According to vdW-DF-cx, NbSCl (No. 186) has an energy cost of exfoliation per unit area (ΔE_exf) of 26.4 meV/Å^2. According to r2SCAN+rVV10, Hf2BCl2 (No. 166) has an energy cost of exfoliation per unit area (ΔE_exf) of 17.0 meV/Å^2. At the r2SCAN+rVV10 level, zinc phosphorus triselenide (No. 162) shows an energy cost of exfoliation per unit area (ΔE_exf) of 16.5 meV/Å^2.